Simulation summary

compound  case  theory  remark  Fermi velocity relative to that of the undoped band, corrected for supercell zone folding  spectral weight of the band crossing E_F after unfolding [%]  B character of the band at the Fermi surface [%]  pre-doping band weight on the replaced atom at E_F [%]
diamond (Fd-3m) with B on 1.56% of the C sites (2.8×10²¹ cm⁻³)  periodic array of neutral dopants, at the undoped r2SCAN lattice, no spin-orbit coupling  HSE06 on r2SCAN geometries  not checked against measurements  1  90  5.4  1.6